r2SCAN ΔSCF predicts that the O atom (of those within 4 Å) whose 1s level changes most at interstitial H (charge -1) in a-In–Ga–Zn–O with cation ratio In:Ga:Zn = 1:2:1 (remark: not checked against measurements; a learned potential made the glass; most sites include a lasting rearrangement of the glass; most sites probably have a lower form) has an O 1s binding energy shift scatter (1σ, 31 sites) of 0.44 eV.
LAK ΔSCF on r2SCAN geometries gives a hydroxyl's O at interstitial H (charge +1) in a-In–Ga–Zn–O with cation ratio In:Ga:Zn = 1:3:6 (remark: a learned potential made the glass; some sites aren't minima in HSE06; some sites include a lasting rearrangement of the glass) an O 1s binding energy shift scatter (1σ, 31 sites) of 0.46 eV.
LAK ΔSCF on r2SCAN geometries predicts that a hydroxyl's O at interstitial H (charge -1; with two electrons trapped on metals) in amorphous indium gallium oxide with an atomic In:Ga ratio of 1:5 (remark: a learned potential made the glass; some sites may ionize in a larger cell; some sites aren't minima in HSE06; most sites include a lasting rearrangement of the glass; most sites are probably less stable than at charge +1) has an O 1s binding energy shift scatter (1σ, 33 sites) of 0.50 eV.
HSE06 ΔSCF on r2SCAN geometries predicts that a hydroxyl's O at interstitial H (charge -1; with two electrons trapped on metals) in amorphous indium gallium oxide with an atomic In:Ga ratio of 2:1 (remark: a learned potential made the glass; most sites may ionize in a larger cell; some sites aren't minima in HSE06; some sites include a lasting rearrangement of the glass; most sites are probably less stable than at charge +1) has an O 1s binding energy shift scatter (1σ, 33 sites) of 0.51 eV.
HSE06 ΔSCF on r2SCAN geometries gives the O atom (of those within 4 Å) whose 1s level changes most at an O vacancy (charge +2) in a-In–Ga–Zn–O with cation ratio In:Ga:Zn = 1:1:4 (remark: not checked against measurements; a learned potential made the glass; some sites include a lasting rearrangement of the glass) an O 1s binding energy shift scatter (1σ, 24 sites) of 0.47 eV.